Computed values

r2SCAN + SOC run on ScTaIr2Sb2 (Pmn21, #31) (remark: The undoped crystal's own electrons and holes change the coefficient by 10 μV/K or more up to 10¹⁹ per cm³ at 900 K, and the second set's often at heavier doping and lower temperature too. Those values hang on the gap, and on giving electrons and holes the same relaxation time. HSE06 gives these bands a gap of 1.12 eV) finished: intrinsic electron or hole concentration at 600 K = 5.1e+16 cm⁻³, intrinsic electron or hole concentration at 900 K = 1.1e+18 cm⁻³
HSE06 + SOC run on ZnRh2Se4 (Fd-3m) finished: intrinsic electron or hole concentration at 600 K = 3.7e+15 cm⁻³, intrinsic electron or hole concentration at 900 K = 2.9e+17 cm⁻³
r2SCAN + SOC run on half-Heusler TmNiSb (remark: The undoped crystal's own electrons and holes change the coefficient by 10 μV/K or more up to 10¹⁹ per cm³ at 600 K and up to 10²⁰ at 900 K, and the second set's often at heavier doping and lower temperature too. Those values hang on the gap, and on giving electrons and holes the same relaxation time. In the DFT code and without spin-orbit coupling, HSE06 gives these bands a gap of 0.41 eV) finished: intrinsic electron or hole concentration at 300 K = 4.5e+16 cm⁻³, intrinsic electron or hole concentration at 600 K = 3.9e+18 cm⁻³, intrinsic electron or hole concentration at 900 K = 2.2e+19 cm⁻³
HSE06 + SOC run on BaSrGe (Pnma, #62) finished: intrinsic electron or hole concentration at 300 K = 5e+15 cm⁻³, intrinsic electron or hole concentration at 600 K = 5.4e+17 cm⁻³, intrinsic electron or hole concentration at 900 K = 4.1e+18 cm⁻³
r2SCAN + SOC run on CuMo2SbO8 (C2/c, #15) (remark: The undoped crystal's own electrons and holes change the coefficient by 10 μV/K or more up to 10¹⁹ per cm³ at 600 K and up to 10²⁰ at 900 K, and the second set's often at heavier doping and lower temperature too. Those values, of which some even have their sign reversed, hang on the gap, and on giving electrons and holes the same relaxation time. r2SCAN usually makes a gap too narrow. HSE06 gives these bands a gap of 1.51 eV; The holes are so heavy that they may hop rather than move in bands, which the calculation assumes) finished: intrinsic electron or hole concentration at 600 K = 1.1e+18 cm⁻³, intrinsic electron or hole concentration at 900 K = 2.2e+19 cm⁻³
HSE06 + SOC run on BaBiSe2F (P4/nmm, #129) finished: intrinsic electron or hole concentration at 300 K = 1.3e+15 cm⁻³, intrinsic electron or hole concentration at 600 K = 5.7e+17 cm⁻³, intrinsic electron or hole concentration at 900 K = 5.6e+18 cm⁻³
HSE06 + SOC run on Cd2ZnTe2Se (Cmc21, #36) finished: intrinsic electron or hole concentration at 900 K = 1.2e+15 cm⁻³
r2SCAN + SOC run on ZnWO4 (P21/c) (remark: The undoped crystal's own electrons and holes change the coefficient by 10 μV/K or more up to 10¹⁸ per cm³ at 900 K, and the second set's often at heavier doping and lower temperature too. Those values hang on the gap, and on giving electrons and holes the same relaxation time. r2SCAN usually makes a gap too narrow. HSE06 gives these bands a gap of 2.03 eV) finished: intrinsic electron or hole concentration at 600 K = 1.8e+15 cm⁻³, intrinsic electron or hole concentration at 900 K = 1.3e+17 cm⁻³
r2SCAN + SOC run on YAsTe (Pnma) (remark: The undoped crystal's own electrons and holes change the coefficient by 10 μV/K or more up to 10²¹ per cm³ at 300 K, up to 10²¹ at 600 K and up to 10²¹ at 900 K, and the second set's often at heavier doping and lower temperature too. Those values, of which some even have their sign reversed, hang on the overlap, and on giving electrons and holes the same relaxation time. r2SCAN can close a real gap. HSE06 gives these bands no gap) finished: intrinsic electron or hole concentration at 300 K = 3.7e+20 cm⁻³, intrinsic electron or hole concentration at 600 K = 4.3e+20 cm⁻³, intrinsic electron or hole concentration at 900 K = 5.2e+20 cm⁻³
HSE06 + SOC run on BaTeS2 (Imm2, #44) finished: intrinsic electron or hole concentration at 900 K = 4.3e+15 cm⁻³
r2SCAN + SOC run on Sr2IrNbO6 (C2/m, #12) (remark: The undoped crystal's own electrons and holes change the coefficient by 10 μV/K or more up to 10¹⁸ per cm³ at 900 K, and the second set's often at heavier doping and lower temperature too. Those values hang on the gap, and on giving electrons and holes the same relaxation time. r2SCAN usually makes a gap too narrow. HSE06 gives these bands a gap of 2.55 eV) finished: intrinsic electron or hole concentration at 900 K = 8.3e+16 cm⁻³
HSE06 + SOC run on cubic ZrC finished: intrinsic electron or hole concentration at 300 K = 1.1e+21 cm⁻³, intrinsic electron or hole concentration at 600 K = 1.1e+21 cm⁻³, intrinsic electron or hole concentration at 900 K = 1.1e+21 cm⁻³